Computed values

compound, symmetry, case, functional, remark, result
ordered Hg0.5Zn0.5S, "Cm, No. 8", "(010) face, 7.9 Å thick", HISS, -, valence band maximum below the vacuum level 6.77 eV
LiBaP, "P63/mmc, No. 194", "(11-20) face, 6.7 Å thick", hybrid DFT (HSE06), -, valence band maximum below the vacuum level 3.35 eV
WPd5Cu4, P4/mmm, "(110) surface, 7.9 Å film", WC, -, work function Φ 4.81 eV
V18CuNi2P3, "P3, No. 143", -, r2SCAN+rVV10, -, density of states within about 0.4 eV of the Fermi energy 1.034 states/eV per atom
ordered ZnS0.25Se0.5Te0.25, "Amm2, No. 38", "neutral V_Zn defect (next to 2 Se and 2 Te), supercell of 32 atoms", hybrid DFT (HSE06), -, calculated maximum gap around the Fermi energy 1.242 eV
LaRhNiSi2, "P4/nmm, No. 129", -, MACE-MPA-0 (machine-learned potential), -, ΔHf -0.96 eV atom⁻¹
MgSnPAs, "Cc, No. 9", "(010) face, 12.7 Å thick", DFT (r2SCAN), -, valence band maximum below the vacuum level 5.58 eV
barite (BaSO4), -, "(100) face, 13.3 Å thick", DFT (LDA), -, valence band maximum below the vacuum level 5.49 eV
Cd6SSe3Te2, "Pm, No. 6", "Sb_Te defect (site 1 of 2), sublattice concentration 1/8", hybrid DFT (HSE06), doubtful, net spin magnetisation per cell 1 μB; maximum spin magnetic moment on a single atom 0.234 μB
TiNb2Ru3, "P4/mmm, No. 123", -, DFT (r2SCAN), -, unit-cell parameter a 3.069 Å; lattice constant c 9.740 Å
CaIn2Ir4Ge4, -, "(001)-oriented film, approximately 13 Å thick, indexed in the unit cell of the ordered structure", DFT (r2SCAN), -, work function Φ 5.02 eV
Na2HfI6, "R-3, No. 148", -, HSE06+D3, -, unit-cell parameter a 7.683 Å; lattice constant c 20.66 Å; theoretical density 4.650 g cm⁻³; mean nearest-neighbor separation 2.920 Å; average layer-to-layer distance 6.888 Å
N2S3Cl2, "P21, No. 4", "freestanding sheet, 3 ML", r2SCAN+D4, doubtful, valence band maximum below the vacuum level 5.76 eV
Fe6CoPt2Ni, P4mm, "(110) surface, 3.8 Å film", HSEsol, -, density of states within about 0.2 eV of the Fermi energy 0.255 states/eV per atom; spin polarization near the Fermi level -22.33 %; maximum spin magnetic moment on a single atom 3.590 μB
Mn2Pd4SnSb, R-3m, "Cd substituting for Sb, 1 in 4", DFT (r2SCAN), -, unit-cell parameter a 4.524 Å; lattice constant c 22.18 Å; average bond length at the dopant site (8 nearest neighbors) 2.807 Å; relative change in mean atomic volume -0.603 %
Ba4Ca5Se3Te6, C2, -, hybrid DFT (HSE06), doubtful, conduction-band effective mass 0.38 mₑ
Mn2Pt5Zn, -, "(100)-oriented film, thickness ≈ 8 Å, indexed as {110} in the underlying cubic cell, Fe substituted for the outermost Mn", hybrid DFT (HSE06), -, net magnetic moment μ 1.19 μB/atom
HfZr4C4, "I4/m, No. 87", "neutral V_Zr defect, supercell of 36 atoms", DFT (r2SCAN), -, density of states within about 0.4 eV of the Fermi energy 0.278 states/eV per atom
Cu4Zn3, I4/mmm, "neutral Cu-on-Zn antisite (next to 10 Cu and 4 Zn), 35-atom cell, Zn-rich", rMS-RPBEl, doubtful: it includes the strain energy of another functional's geometry, energy of formation 0.40 eV
Co3Cu4, "R3m, No. 160", "(11-20) face, 6.2 Å thick", DFT-PBEsol, -, density of states within about 0.2 eV of the Fermi energy 0.791 states/eV per atom; spin polarization near the Fermi level -59.05 %; maximum spin magnetic moment on a single atom 1.851 μB
Ta6C5, "C2/m, No. 12", -, PET-MAD-S 1.6 (machine-learned potential), -, ΘD (elastic) 415.5 K
RbKSe5, "Cm, No. 8", "(010) face, 21.0 Å thick", rev-vdW-DF2, "doubtful: the cells may differ in a second way, such as a distortion that only some of them made, so their differences needn't come from the stated change", valence band maximum below the vacuum level 4.51 eV
SrPb2TeSe2, Imm2, -, DFT-PBEsol, -, aggregate compressional wave velocity VP 3.297 km/s; S-wave velocity of the polycrystalline material 1.778 km/s; ΘD (elastic) 188.6 K
Ti2TaP, Cmcm, -, rev-vdW-DF2, doubtful: it includes the strain energy of another functional's geometry, ΔHf -0.81 eV atom⁻¹
Y2Zn2In, "P4/mbm, No. 127", -, DFT-PBEsol, -, density of states within about 0.4 eV of the Fermi energy 0.766 states/eV per atom
MnFe3Co3, Fmm2, -, r2SCAN-L, -, density of states within about 0.4 eV of the Fermi energy 0.924 states/eV per atom; spin polarization near the Fermi level -15.47 %; maximum spin magnetic moment on a single atom 2.611 μB
EuGa, "C2/m, No. 12", "(001) face, 15.7 Å thick", hybrid DFT (HSE06), -, work function Φ 2.73 eV
Ag2CrGaF8, Cmmm, "(010) surface, 3.8 Å film", HISS, -, net magnetic moment μ 0.25 μB/atom
YTaN2O, "Pmc21, No. 26", -, TASK, -, directionally averaged hole effective mass (harmonic mean) 0.902 mₑ
La2RuFeSi4, "Amm2, No. 38", "neutral Fe_Si defect (site 2 of 4), vs. pure elements, 32 atoms/cell", hybrid DFT (HSE06), doubtful: it includes the strain energy of another functional's geometry, energy of formation 0.17 eV
Ag2TeSe4, Pbam, "Nb substituting for Te, 1 in 4", DFT (r2SCAN), -, ΔE_sub -2.73 eV
BaMg2PtAu, "Fmm2, No. 42", -, HSEsol, -, density of states within about 0.4 eV of the Fermi energy 0.356 states/eV per atom